DFT results

aqueous [V(H3SiO4)(H2O)5]²⁺, octahedral, triplet, ligand bound by 1 O, protonated at O ×3; ligand, in any protonation state: silicate
functional: B3LYP-D4/C-PCM with 12 explicit outer waters
mean bond length from V to the ligand's O: 1.915 Å
mean bond length from V to water: 2.050 Å
number of hydrogen bonds donated to the outer waters: 10
number of hydrogen bonds accepted from the outer waters: 2